Calculated properties

MnNi₈Pt₃ (space group P2/m, monoclinic), neutral V_Ni (site 5 of 5), 24-atom simulation cell, with respect to the elemental phases by HSE06 hybrid DFT (remark: doubtful: it includes the strain energy of another functional's geometry) → ΔEf 1.61 eV
Ni₂SbSn(100) surface (space group Pmmn, orthorhombic), 11.9 Å thin film by r²SCAN+rVV10 (remark: doubtful: it includes the strain energy of another functional's geometry) → γ_surf 1.49 J/m²